diamond cubic Si, antimony–tellurium complex (Sb_Si–Te_Si), charge 0, spin 1/2, about C3v symmetry, nucleus: Te with 3 Si at 2.56 to 2.57 Å and 1 Sb at 3.25 Å, part of the defect, 2.56 Å from the atom with the most spin / DFT-HSE06 (remark: the cell is far too small for this state; the isotropic part lacks core polarization; in a test radical the isotropic part was over 25% off the all-electron value) / smallest-magnitude eigenvalue of the ¹²⁵Te hyperfine tensor A -1936 MHz / ¹²⁵Te hyperfine tensor eigenvalue middle in magnitude -1936 MHz / tellurium-125 hyperfine principal value, largest by magnitude -2079 MHz
zinc-blende GaP, tellurium–hydrogen complex (Te_P–H_i), charge +1, spin 1/2, about Cs symmetry, nucleus: Te with 4 Ga at 2.62 to 2.66 Å and 1 H at 2.64 Å, part of the defect, 5.98 Å from the atom with the most spin / DFT-HSE06 (remark: this charge is never the stable one; the isotropic part lacks core polarization; in a test radical the isotropic part was over 25% off the all-electron value) / smallest-magnitude eigenvalue of the ¹²⁵Te hyperfine tensor A -1.79 MHz / ¹²⁵Te hyperfine tensor eigenvalue middle in magnitude 12.2 MHz / tellurium-125 hyperfine principal value, largest by magnitude 20.2 MHz